Relaxed structures from a DFT study of these cases:
- the sublimation Zn(C4H7)2(s) → Zn(C4H7)2(g) (C4H7 has SMILES [CH-]=C(C)C); chain structure
- the sublimation 2 Zn(C4H7)2(s) → Zn2C16H28(g) (C4H7 has SMILES [CH-]=C(C)C); chain structure
- solid Zn(C4H7)2 (C4H7 has SMILES [CH-]=C(C)C); chain structure
- gaseous Zn(C4H7)2 (C4H7 has SMILES [CH-]=C(C)C)
- gaseous Zn2C16H28, the dimer of Zn(C4H7)2 (C4H7 has SMILES [CH-]=C(C)C)

They can include metastable forms, forms that only their symmetry keeps from distorting, and reference structures, such as a clean host or a free molecule. Many lattices were held, and may come from another functional.

The crystal (Zn(C4H7)2), relaxed in rev-vdW-DF2 with the lattice free:
{"group": "P2_1", "cell": {"a": 19.229, "b": 9.789, "c": 19.523, "beta": 115.94}, "sites": [["C", "2a", 0.0009, 0.6482, 0.146], ["C", "2a", 0.0094, 0.8441, 0.6438], ["C", "2a", 0.0326, 0.663, 0.0964], ["C", "2a", 0.0331, 0.4907, 0.8372], ["C", "2a", 0.0335, 0.9549, 0.4274], ["C", "2a", 0.0476, 0.8877, 0.6036], ["C", "2a", 0.0481, 0.6323, 0.2307], ["C", "2a", 0.049, 0.2449, 0.0972], ["C", "2a", 0.051, 0.7889, 0.7236], ["C", "2a", 0.0773, 0.3421, 0.3882], ["C", "2a", 0.085, 0.1487, 0.8789], ["C", "2a", 0.0855, 0.4764, 0.9796], ["C", "2a", 0.0905, 0.6323, 0.5006], ["C", "2a", 0.0931, 0.5185, 0.917], ["C", "2a", 0.0979, 0.9318, 0.0268], ["C", "2a", 0.1019, 0.2134, 0.5629], ["C", "2a", 0.1058, 0.9446, 0.4316], ["C", "2a", 0.107, 0.1934, 0.6938], ["C", "2a", 0.1222, 0.9512, 0.3629], ["C", "2a", 0.1224, 0.2703, 0.15], ["C", "2a", 0.1417, 0.3063, 0.2313], ["C", "2a", 0.1427, 0.1912, 0.6389], ["C", "2a", 0.1548, 0.5963, 0.5639], ["C", "2a", 0.1576, 0.5875, 0.6419], ["C", "2a", 0.1616, 0.599, 0.9211], ["C", "2a", 0.1625, 0.9049, 0.0917], ["C", "2a", 0.1678, 0.9268, 0.1701], ["C", "2a", 0.1773, 0.9251, 0.5052], ["C", "2a", 0.1914, 0.2637, 0.1329], ["C", "2a", 0.2282, 0.1601, 0.676], ["C", "2a", 0.23, 0.5606, 0.5618], ["C", "2a", 0.2348, 0.8478, 0.0908], ["C", "2a", 0.2692, 0.9427, 0.8837], ["C", "2a", 0.2798, 0.2472, 0.4769], ["C", "2a", 0.2833, 0.239, 0.9971], ["C", "2a", 0.303, 0.6423, 0.4128], ["C", "2a", 0.3072, 0.6168, 0.2859], ["C", "2a", 0.3173, 0.5004, 0.8536], ["C", "2a", 0.3397, 0.8642, 0.8918], ["C", "2a", 0.341, 0.0351, 0.3627], ["C", "2a", 0.345, 0.8438, 0.8178], ["C", "2a", 0.3518, 0.6439, 0.3701], ["C", "2a", 0.3616, 0.2998, 0.5101], ["C", "2a", 0.3703, 0.2438, 0.0316], ["C", "2a", 0.3709, 0.5901, 0.084], ["C", "2a", 0.3808, 0.4912, 0.7645], ["C", "2a", 0.3917, 0.4981, 0.8456], ["C", "2a", 0.3918, 0.8845, 0.6511], ["C", "2a", 0.3938, 0.8176, 0.9597], ["C", "2a", 0.3953, 0.3421, 0.4655], ["C", "2a", 0.402, 0.9938, 0.2735], ["C", "2a", 0.4023, 0.2953, 0.5956], ["C", "2a", 0.4086, 0.2409, 0.1172], ["C", "2a", 0.4103, 0.2497, 0.989], ["C", "2a", 0.4132, 0.04, 0.3511], ["C", "2a", 0.4294, 0.6665, 0.404], ["C", "2a", 0.4378, 0.9036, 0.5486], ["C", "2a", 0.4535, 0.8896, 0.6233], ["C", "2a", 0.4565, 0.6161, 0.123], ["C", "2a", 0.4625, 0.5028, 0.9062], ["C", "2a", 0.4661, 0.3763, 0.3135], ["C", "2a", 0.4817, 0.7087, 0.1913], ["C", "2a", 0.4827, 0.0819, 0.4056], ["C", "2a", 0.4935, 0.0641, 0.9023], ["H", "2a", 0.0019, 0.5857, 0.8106], ["H", "2a", 0.0053, 0.2583, 0.119], ["H", "2a", 0.0096, 0.9149, 0.164], ["H", "2a", 0.0123, 0.4688, 0.631], ["H", "2a", 0.0306, 0.5404, 0.252], ["H", "2a", 0.0339, 0.843, 0.7636], ["H", "2a", 0.0358, 0.6804, 0.7252], ["H", "2a", 0.0377, 0.7194, 0.2612], ["H", "2a", 0.0439, 0.2079, 0.6647], ["H", "2a", 0.0603, 0.4541, 0.801], ["H", "2a", 0.0698, 0.9718, 0.3103], ["H", "2a", 0.0896, 0.3122, 0.2409], ["H", "2a", 0.0963, 0.6576, 0.1232], ["H", "2a", 0.0973, 0.4046, 0.3531], ["H", "2a", 0.0981, 0.237, 0.3877], ["H", "2a", 0.0992, 0.6329, 0.4482], ["H", "2a", 0.1017, 0.2296, 0.8496], ["H", "2a", 0.1027, 0.6185, 0.6417], ["H", "2a", 0.1036, 0.0509, 0.8636], ["H", "2a", 0.1037, 0.9081, 0.9742], ["H", "2a", 0.1046, 0.381, 0.4468], ["H", "2a", 0.1105, 0.6264, 0.2468], ["H", "2a", 0.1112, 0.8812, 0.6361], ["H", "2a", 0.1142, 0.7961, 0.7452], ["H", "2a", 0.1176, 0.1638, 0.9407], ["H", "2a", 0.1193, 0.0978, 0.7272], ["H", "2a", 0.1212, 0.993, 0.1691], ["H", "2a", 0.1322, 0.2775, 0.7354], ["H", "2a", 0.1345, 0.5053, 0.034], ["H", "2a", 0.1374, 0.2101, 0.5314], ["H", "2a", 0.1432, 0.7012, 0.895], ["H", "2a", 0.1476, 0.8538, 0.3558], ["H", "2a", 0.1638, 0.828, 0.1956], ["H", "2a", 0.1643, 0.9091, 0.5541], ["H", "2a", 0.1657, 0.0308, 0.3699], ["H", "2a", 0.1713, 0.4819, 0.664], ["H", "2a", 0.1727, 0.4049, 0.2479], ["H", "2a", 0.1758, 0.228, 0.0747], ["H", "2a", 0.1809, 0.2287, 0.2706], ["H", "2a", 0.1887, 0.5482, 0.8883], ["H", "2a", 0.2043, 0.6534, 0.6824], ["H", "2a", 0.2056, 0.6126, 0.98], ["H", "2a", 0.211, 0.8369, 0.501], ["H", "2a", 0.2152, 0.0153, 0.5172], ["H", "2a", 0.2157, 0.8883, 0.8456], ["H", "2a", 0.2183, 0.3659, 0.1398], ["H", "2a", 0.2239, 0.9716, 0.2087], ["H", "2a", 0.2248, 0.5589, 0.5034], ["H", "2a", 0.2275, 0.8309, 0.0324], ["H", "2a", 0.2366, 0.1957, 0.1734], ["H", "2a", 0.2382, 0.0534, 0.6968], ["H", "2a", 0.2467, 0.2908, 0.5057], ["H", "2a", 0.2485, 0.268, 0.4154], ["H", "2a", 0.2507, 0.4597, 0.5883], ["H", "2a", 0.2511, 0.7498, 0.1221], ["H", "2a", 0.2545, 0.1733, 0.6364], ["H", "2a", 0.2552, 0.6822, 0.2601], ["H", "2a", 0.2572, 0.2365, 0.9345], ["H", "2a", 0.2595, 0.225, 0.7267], ["H", "2a", 0.2601, 0.3288, 0.0148], ["H", "2a", 0.2607, 0.7274, 0.3934], ["H", "2a", 0.2632, 0.1485, 0.0173], ["H", "2a", 0.2667, 0.0437, 0.8572], ["H", "2a", 0.268, 0.9587, 0.939], ["H", "2a", 0.2689, 0.547, 0.4016], ["H", "2a", 0.2759, 0.6345, 0.5955], ["H", "2a", 0.2805, 0.1353, 0.4851], ["H", "2a", 0.2806, 0.5873, 0.8222], ["H", "2a", 0.2832, 0.407, 0.8285], ["H", "2a", 0.2845, 0.9172, 0.1202], ["H", "2a", 0.2862, 0.51, 0.276], ["H", "2a", 0.2913, 0.7972, 0.7745], ["H", "2a", 0.2957, 0.1009, 0.3205], ["H", "2a", 0.3173, 0.9302, 0.3539], ["H", "2a", 0.3275, 0.5075, 0.9134], ["H", "2a", 0.3333, 0.8937, 0.6044], ["H", "2a", 0.3379, 0.6524, 0.4747], ["H", "2a", 0.3391, 0.6861, 0.0611], ["H", "2a", 0.3428, 0.6331, 0.2552], ["H", "2a", 0.3463, 0.5791, 0.7315], ["H", "2a", 0.3478, 0.399, 0.7355], ["H", "2a", 0.3499, 0.5502, 0.1247], ["H", "2a", 0.3511, 0.9429, 0.794], ["H", "2a", 0.3518, 0.0694, 0.4199], ["H", "2a", 0.3552, 0.5171, 0.0368], ["H", "2a", 0.3556, 0.3369, 0.404], ["H", "2a", 0.3575, 0.0568, 0.2285], ["H", "2a", 0.3702, 0.356, 0.6202], ["H", "2a", 0.3735, 0.2467, 0.927], ["H", "2a", 0.3755, 0.911, 0.5101], ["H", "2a", 0.3807, 0.8873, 0.2628], ["H", "2a", 0.3813, 0.8441, 0.0082], ["H", "2a", 0.3822, 0.3159, 0.141], ["H", "2a", 0.3944, 0.7794, 0.8246], ["H", "2a", 0.3956, 0.7877, 0.682], ["H", "2a", 0.3999, 0.1395, 0.1374], ["H", "2a", 0.4004, 0.9668, 0.693], ["H", "2a", 0.4042, 0.1892, 0.6161], ["H", "2a", 0.4211, 0.3831, 0.3337], ["H", "2a", 0.4329, 0.0945, 0.8672], ["H", "2a", 0.4363, 0.4905, 0.7609], ["H", "2a", 0.4544, 0.8104, 0.1741], ["H", "2a", 0.4552, 0.2226, 0.7806], ["H", "2a", 0.4554, 0.4562, 0.27], ["H", "2a", 0.4556, 0.6658, 0.3638], ["H", "2a", 0.4559, 0.9998, 0.2669], ["H", "2a", 0.4597, 0.2775, 0.284], ["H", "2a", 0.4615, 0.3346, 0.6178], ["H", "2a", 0.463, 0.6693, 0.2337], ["H", "2a", 0.4705, 0.58, 0.6128], ["H", "2a", 0.4711, 0.261, 0.1412], ["H", "2a", 0.4887, 0.9977, 0.1091], ["Zn", "2a", 0.009, 0.7868, 0.4911], ["Zn", "2a", 0.0109, 0.3328, 0.9839], ["Zn", "2a", 0.0153, 0.0343, 0.518], ["Zn", "2a", 0.0205, 0.0856, 0.016], ["Zn", "2a", 0.4778, 0.6755, 0.9803], ["Zn", "2a", 0.4822, 0.485, 0.4856], ["Zn", "2a", 0.4883, 0.4245, 0.0153], ["Zn", "2a", 0.4954, 0.7363, 0.5123]]}

A free molecule (8 C, 14 H and 1 Zn atoms), relaxed in rev-vdW-DF2:
23
pbc="F F F"
H 0.339 -0.852 2.458
H -0.339 0.852 -2.458
H -0.689 -2.474 3.766
H -2.424 -2.67 3.387
H -1.264 -3.87 2.81
H -2.022 -1.811 -0.3
H -3.224 -2.266 0.938
H -2.063 -3.468 0.361
H 2.022 1.811 0.3
H 2.063 3.468 -0.361
H 3.224 2.266 -0.938
H 0.689 2.474 -3.766
H 2.424 2.67 -3.387
H 1.264 3.87 -2.81
Zn 0 0 0
C -0.292 -1.039 1.577
C 0.292 1.039 -1.577
C -1.223 -2.005 1.715
C 1.223 2.005 -1.715
C -1.4 -2.789 2.991
C -2.176 -2.399 0.617
C 2.176 2.399 -0.617
C 1.4 2.789 -2.991

A free molecule (8 C, 14 H and 1 Zn atoms), relaxed in rev-vdW-DF2:
23
pbc="F F F"
H -0.148 -3.125 -0.809
H 2.309 -0.077 2.259
H -2.142 -3.787 -1.801
H -3.579 -3.112 -0.979
H -3.047 -2.421 -2.516
H -1.845 0.112 0.063
H -3.399 -0.763 0.13
H -2.852 -0.069 -1.401
H 0.766 1.488 -0.787
H 2.202 2.536 -0.933
H 0.828 3.068 0.042
H 3.382 1.95 2.633
H 2.418 3.354 2.093
H 3.784 2.807 1.117
Zn 0.634 -0.94 0.426
C -0.528 -2.141 -0.499
C 1.794 0.264 1.349
C -1.81 -1.876 -0.827
C 2.038 1.539 0.98
C -2.681 -2.858 -1.57
C -2.501 -0.581 -0.487
C 1.422 2.18 -0.237
C 2.955 2.451 1.754

A free molecule (16 C, 28 H and 2 Zn atoms), relaxed in rev-vdW-DF2:
46
pbc="F F F"
H -0.679 -2.883 -0.21
H -2.022 2.15 0.317
H -0.169 -4.597 1.269
H 0.615 -4.003 2.762
H -1.08 -4.496 2.804
H -1.228 -0.681 2.783
H -0.092 -1.692 3.712
H -1.805 -2.123 3.668
H -1.604 -0.087 -2.671
H -1.204 1.341 -3.661
H -2.893 0.85 -3.482
H -2.557 3.858 -1.162
H -3.402 3.281 -2.627
H -1.692 3.711 -2.719
H 1.52 -0.848 -4.444
H 1.108 -2.541 -4.043
H 2.803 -2.056 -4.142
H 2.118 -2.253 -0.391
H 3.227 -2.832 -1.669
H 1.554 -3.401 -1.633
H -0.031 2.833 4
H 1.679 3.271 3.965
H 1.206 1.587 4.336
H 0.715 3.021 0.28
H 1.471 4.105 1.483
H -0.258 3.752 1.582
H 1.186 0.594 -2.656
H 1.515 0.138 2.549
C -0.737 -2.584 1.849
C -2.073 1.822 -1.738
C 1.79 -1.374 -2.355
C 1.02 2.136 2.244
C -0.882 -2.145 0.581
C -1.883 1.396 -0.472
Zn 1.374 0.372 -0.054
C -0.322 -3.996 2.176
C -0.98 -1.717 3.056
C -1.934 0.927 -2.941
C -2.452 3.244 -2.067
C 1.804 -1.711 -3.825
C 2.19 -2.515 -1.457
C 0.97 2.462 3.715
C 0.723 3.305 1.343
C 1.453 -0.152 -1.893
C 1.312 0.902 1.784
Zn -1.374 -0.372 0.054

A free molecule (16 C, 28 H and 2 Zn atoms), relaxed in rev-vdW-DF2:
46
pbc="F F F"
H -2.268 0.645 -1.733
H -2.313 -3.196 1.448
H -1.494 1.551 -3.726
H 0.294 1.564 -3.806
H -0.617 0.365 -4.738
H 0.711 -1.639 -1.802
H 1.616 -0.304 -2.577
H 0.764 -1.49 -3.582
H 1.044 -1.598 0.949
H 1.813 -3.131 1.435
H 1.419 -1.922 2.664
H -1.321 -4.543 3.065
H -0.003 -3.715 3.942
H 0.389 -4.913 2.704
H -2.613 2.288 0.125
H -3.62 2.696 1.541
H -3.992 1.253 0.592
H -2.276 -0.144 3.689
H -3.804 -0.175 2.766
H -3.39 1.258 3.715
H 3.986 2.023 -2.833
H 4.38 3.261 -1.637
H 3.006 3.515 -2.751
H 2.605 0.596 0.423
H 4.14 1.492 0.263
H 3.726 0.247 -0.921
H -0.424 0.236 2.379
H 0.943 3.184 -1.729
C -0.517 -0.039 -2.618
C -0.296 -3.016 1.915
C -2.264 1.051 1.88
C 2.62 2.097 -1.154
C -1.435 -0.069 -1.625
C -1.389 -2.645 1.218
Zn 0.082 1.561 0.16
C -0.6 0.915 -3.78
C 0.701 -0.921 -2.637
C 1.057 -2.379 1.725
C -0.32 -4.105 2.958
C -3.157 1.864 0.981
C -2.959 0.464 3.08
C 3.537 2.765 -2.149
C 3.297 1.055 -0.301
C -0.951 0.841 1.627
C 1.312 2.405 -1.044
Zn -1.419 -1.246 -0.096
